{"compound": "H interstitial near the interface of fully strained In0.5Ga0.5As on InP(001)", "system": "d = 3.1 Å from interface 1 into In0.5Ga0.5As, 1 As bond(s) for q = +1, 1 Ga bond(s) for q = -1", "method": "DFT (r2SCAN)", "remark": "one site in one model; one charge is only metastable; the same calculation in HSE06 missed its lab check", "defect transition level (+1/0) above EV of In0.5Ga0.5As [eV]": 0.82}